Simulation summary

Q: What does RPBE//r²SCAN+rVV10 give for the reaction H* + H* → H2(g) (recombinative desorption) at neighbouring atoms of two dimers in one row (Ge-H and Ge-H) on hydrogen-covered germanium (001)-2×1 surface with its in-plane lattice parameter changed by −3.0% (2.41 nm² cell) (remark: r2SCAN+rVV10 missed its lab check on barriers)?
A: The activation barrier is 1.31 eV, the reverse barrier (from the adsorbed products) is -0.01 eV and the overall barrier (largest rise from any state to a later one, desorption included) is 1.32 eV.

Task: estimate the rev-vdW-DF2 result for dissociation of adsorbed Ni(NO) into Ni* and NO* on Ni/Si-terminated NiSi(111) (remark: this method puts whole depositions too far uphill).
Answer: reaction energy (each species adsorbed separately) -0.72 eV

Task: estimate the TASK on r²SCAN geometries result for InAs (F-43m) at a substitutional S doping level of 6.6×10²⁰ cm⁻³ (As-site dopant fraction x = 3.7%) (periodic array of neutral dopants, at the undoped r2SCAN+rVV10 lattice, no spin-orbit coupling) (remark: not checked against measurements).
Answer: shift of the valence band edge on doping (aligned at the host's cores) -0.075 eV, spectral weight kept by the valence band edge 96 %, share of the valence band edge on S 1.0 %, shift of the conduction band edge on doping (aligned at the host's cores) -0.132 eV, spectral weight kept by the conduction band edge 97 % and share of the conduction band edge on S 2.3 %

Task: estimate the PBEsol on r²SCAN+rVV10 geometries result for a free-standing α-PbO2-type (Pbcn) TiO2(110) slab with 5 cation layers (indexed on a 4.5 × 5.5 × 4.9 Å cell, bare) (remark: not checked against measurements; these methods wrongly put other TiO2 phases below rutile).
Answer: energy relative to the bulk rutile (P42/mnm) phase 202.5 meV per cation and energy of the crystal that it was cut from relative to the bulk rutile (P42/mnm) phase -23.0 meV per cation

Q: What does TASK give for an In vacancy with added 2 H near the interface of amorphous Al2O3 on amorphous In3GaZn2O8 (2.3 Å into the amorphous In3GaZn2O8 from interface 1) (remark: one site in one model; shallow levels aren't counted)?
A: The stable charge with the Fermi level at the VBM of amorphous In3GaZn2O8 is 1 e and the stable charge with the Fermi level at the CBM of amorphous In3GaZn2O8 is -1 e.

Task: estimate the scalar-relativistic PBE0 result for an isolated neutral Se–Br atom pair (lowest electronic state found, relative to the separate atoms) (remark: not checked against measurements).
Answer: interaction energy (0.3 Å apart) 7705.0 eV, interaction energy (0.35 Å apart) 5168.4 eV, interaction energy (0.4 Å apart) 3614.8 eV, interaction energy (0.45 Å apart) 2574.6 eV, interaction energy (0.5 Å apart) 1886.8 eV and interaction energy (0.6 Å apart) 1074.9 eV

Task: estimate the r²SCAN+rVV10 on rev-vdW-DF2 geometries result for an ordered monolayer of the phosphonic acid C12H27O3P (R-PO(OH)2 → RPO3H* + H*, R = dodecyl, H* on a surface anion) on bare wurtzite ZnO(10-10) (2.39 molecules per nm², 2 per cell) (remark: not checked against measurements).
Answer: reaction energy per molecule (from the uncoated surface and the gas, negative if favourable) -4.36 eV

Q: What does ωB97M-V/SMD//B3LYP-D4 with 12 explicit outer waters give for the aqueous equilibrium [Sb(OH)3] + H3PO4 + H2O ⇌ [Sb(H2PO4)(OH)2(H2O)2] (ligand, in any protonation state: phosphate) (remark: not checked against measurements, and ωB97M-V/SMD's mean absolute error on binding constants is 1.8 log units)?
A: The log10 of the equilibrium constant at 25 °C is 0.2 and the standard Gibbs energy of reaction at 25 °C is -1.3 kJ/mol.

Q: What does r²SCAN+rVV10 give for one W atom on free-standing pristine monolayer InSe (where it lands) (remark: this method missed its lab check)?
A: The distance from the sheet's mid-plane is 4.33 Å.

Q: What does r²SCAN+rVV10//rev-vdW-DF2 give for the reaction TaHCp2* → TaH(Cp)* + (Cp)* on Si-terminated TaSi2(10-12) (remark: the same calculation in rev-vdW-DF2 missed its lab check; the barrier may be far too high, as the path may not begin at the reactant's lowest pose)?
A: The activation barrier from the adsorbed reactant is 0.94 eV.

Q: What does r²SCAN+rVV10 on r²SCAN geometries give for one excess Y atom in hydrogenated a-SiN at 20 at.% H (charge +3, Fermi level at mid-gap, mean over cells' lowest sites) (remark: not checked against measurements; the glass is a bond-switching model)?
A: The solution energy (against bulk Y) is -0.31 eV and the solution energy (against a free Y atom) is -4.65 eV.

Task: estimate the harmonic transition-state theory on RPBE//rev-vdW-DF2 result for scission of surface-bound CHC into surface-bound CH and a carbon adatom on Ru(10-11).
Answer: log10 of the forward rate constant in s⁻¹ (200 °C) 7.3, log10 of the forward rate constant in s⁻¹ (300 °C) 8.3, log10 of the forward rate constant in s⁻¹ (400 °C) 9.0 and log10 of the backward rate constant in s⁻¹ (300 °C, per site at unit coverages) -0.3

Task: estimate the HSE06 on r²SCAN geometries result for an O atom (bonded to 3 In and 1 Ga; 3.71 Å from the defect) at interstitial H (charge +1; as a hydroxyl; nearest metals In at 2.5 Å, Ga at 2.5 Å, In at 2.6 Å, Ga at 3.0 Å and Ga at 3.0 Å) in amorphous In-Ga-Zn oxide (In:Ga:Zn = 1:2:1) (remark: such values missed their lab check; a learned potential made the glass; includes a lasting rearrangement of the glass).
Answer: quadrupole coupling C_Q of ¹⁷O -2.12 MHz

Q: What does HSE06 ΔSCF on r²SCAN+rVV10 geometries give for a C atom (in C9H24HfN3; bonded to 3 H and N; C-N 1.45 Å) of the adsorbed product of the step N-H* + Hf(NEtMe)4 → N-Hf(NEtMe)3* + HNEtMe on β-Si3N4(0001) with 6.0 NH2 and 6.0 NH per nm² (coverage 0.67 per nm²) (remark: its lab check passed, but had no case like this; the product may have lower forms)?
A: The core-level C 1s binding energy (from the vacuum level of the adsorbate-free surface, calibrated to one measured line) is 289.51 eV.

Task: estimate the ωB97M-V//ωB97X-D3(BJ) result for gaseous ZnEt(NH2) (name: amido(ethyl)zinc).
Answer: change in the cation's energy on relaxing from the neutral's geometry -0.28 eV

Q: What does r²SCAN + T-matrix and Boltzmann transport give for interstitial N in sapphire (Al2O3) (charge -3, no free-carrier scattering, 1e20 defects/cm³, averaged over directions) (remark: this method missed its lab check on dopants that give free carriers; the defect's scattering is probably a little low)?
A: The reduction of the lattice thermal conductivity at 300 K is 28 % and the added thermal resistivity at 300 K is 10 m K/kW.

Q: What does B2GP-PLYP-D3(BJ)//ωB97X-D3(BJ) give for the appearance of Br⁺ from gaseous SO2Br2 under electron impact (co-products: SO2Br + 2 e⁻) (remark: not checked against measurements)?
A: The thermochemical threshold energy at 0 K is 13.44 eV.

Task: estimate the PBE0-D3(BJ)//ωB97X-D3(BJ) result for the gas-phase dissociation Se(SMe)2 → Se(SMe) + SMe (remark: not checked against measurements).
Answer: bond dissociation energy at 0 K 2.11 eV

Task: estimate the r²SCAN+rVV10//rev-vdW-DF2 result for the reaction MoCpN(CO)2* → MoCpN(CO)* + CO* on Mo(110) (remark: this method puts whole depositions too far uphill).
Answer: reaction energy (each species adsorbed separately) 0.51 eV

Task: estimate the LAK on r²SCAN geometries result for β-Ga2O3 (C2/m) with Ge on 4.17% of the Ga sites (1.6×10²¹ cm⁻³) (periodic array of neutral dopants, site beside 4 O, at the undoped r2SCAN lattice, site symmetry m, no spin-orbit coupling) (remark: not checked against measurements; another form is close in energy, and other methods may prefer it).
Answer: dopant scattering potential for electrons (rms matrix element times cell volume, between states 0.67 Å⁻¹ apart and 1.21 eV from the band edge) 66 eV Å³

Q: What does HISS give for a near-interface Si DB (three Si back bonds) with extra F in Al2O3/Si(001) (0.6 Å into the Si from interface 2, the lower (001) face of Si against Al2O3) (remark: one site in one model; shallow levels aren't counted; a lower structure may be missing)?
A: The stable charge across the gap of Si is 0.00 e.

Task: estimate the rev-vdW-DF2 result for Ir(CO)2 adsorbed on Ir(211) (remark: this method missed its lab check).
Answer: formation energy (against Ir(s), CH4(g), H2O(g) and H2(g)) 1.49 eV

Task: estimate the r²SCAN-D4//ωB97X-D3(BJ) result for the gas-phase dissociative electron attachment e⁻ + WCl5(NCO) → WCl5 + NCO⁻ (remark: not checked against measurements).
Answer: thermochemical threshold energy at 0 K -0.45 eV

Q: What does rev-vdW-DF2 give for CoSi(100) with a mixed Co/Si surface termination, covered by an acac adlayer (1.17 nm² cell, acac: acetylacetonate) (remark: not checked against measurements)?
A: The mean formation energy per adsorbate (0.9 per nm², against CH4(g), H2O(g) and H2(g)) is 3.60 eV, the mean formation energy per adsorbate (1.7 per nm², against CH4(g), H2O(g) and H2(g)) is 3.56 eV, the mean formation energy per adsorbate (2.6 per nm², against CH4(g), H2O(g) and H2(g)) is 4.09 eV, the mean formation energy per adsorbate (3.4 per nm², against CH4(g), H2O(g) and H2(g)) is 4.33 eV, the mean formation energy per adsorbate (4.3 per nm², against CH4(g), H2O(g) and H2(g)) is 4.65 eV and the mean formation energy per adsorbate (5.1 per nm², against CH4(g), H2O(g) and H2(g)) is 5.02 eV.